At the AM05 level, a neutral Ca-on-Te antisite in SrCaTe4 (P4/nbm) (24-atom cell, from the pure elements) (remark: doubtful: it includes the strain energy of another functional's geometry) shows a formation energy of -0.72 eV.
According to PET-OMat-S (machine-learned potential), a neutral Zn-site vacancy in ZnCo2V2 (#127) (30-atom cell, chemical potentials of the pure elements) has a formation energy of 1.94 eV.
According to LDA, a neutral Mg-on-Ga antisite (site 1 of 2) in MgZrGa6 (P4/mmm) (32-atom cell, from the pure elements) (remark: doubtful: it includes the strain energy of another functional's geometry) has a formation energy of 0.07 eV.
At the r2SCAN+SOC level, a neutral C-site vacancy (next to 3 Nb and 3 V) in V2Nb3C2N3 (#156) (40-atom cell, chemical potentials of the pure elements) (remark: doubtful: it includes the strain energy of another functional's geometry) shows a formation energy of 1.42 eV.
According to r2SCAN, a neutral Zn-site vacancy in Al2ZnY3 (#123) (24-atom cell, chemical potentials of the pure elements) has a formation energy of 1.37 eV.
According to PET-MAD-S 1.6 (machine-learned potential), a neutral Te-site vacancy (3-fold site) in Nb2Te3 (#11) (30-atom simulation cell, Te-rich chemical potentials) has a formation energy of 2.79 eV.
At the r2SCAN+rVV10 level, a neutral W-on-V antisite (site 2 of 3) in V5W11 (P4/mmm) (32-atom cell, W-rich) shows a formation energy of -0.16 eV.
According to PET-OMat-S (machine-learned potential), a neutral W vacancy (next to 6 Mo and 2 Nb) in NbW6Mo5 (Immm) (24-atom cell, from the pure elements) has a formation energy of 3.07 eV.
At the HSE06 level, a neutral Al-site vacancy (site 1 of 6) in Al3PAsSb (#1) (48-atom cell, chemical potentials of the pure elements) (remark: doubtful: it includes the strain energy of another functional's geometry) shows a formation energy of 4.93 eV.
According to PBEsol, a neutral Ru-site vacancy in Ir3Ru (#12) (32-atom simulation cell, Ir-rich chemical potentials) has a formation energy of 1.91 eV.
At the r2SCAN level, neutral interstitial Ar in AuLa2Ge (#11) (32-atom cell, chemical potentials of the pure elements) shows a formation energy of 3.36 eV.
According to optPBE-vdW, a neutral Ge vacancy (next to 4 Sn) in Sn2SiGe3 (I-4m2) (30-atom cell, from the pure elements) (remark: doubtful: it includes the strain energy of another functional's geometry) has a formation energy of 0.52 eV.
At the rev-vdW-DF2 level, neutral interstitial In in InLa2MgN (#123) (30-atom cell, chemical potentials of the pure elements) (remark: doubtful: it includes the strain energy of another functional's geometry) shows a formation energy of 2.47 eV.
According to PET-MAD-S 1.6 (machine-learned potential), neutral interstitial He in BiInMg14 (#187) (48-atom cell, chemical potentials of the pure elements) has a formation energy of 1.88 eV.
At the r2SCAN+rVV10 level, a neutral Na vacancy in Na2NiH4 (I4/mmm) (35-atom cell, from the pure elements) shows a formation energy of 1.05 eV.
At the PBEsol level, a neutral O interstitial in cubic Rb2TiF6 (Fm-3m) (36-atom cell, from the pure elements) shows a formation energy of 2.35 eV.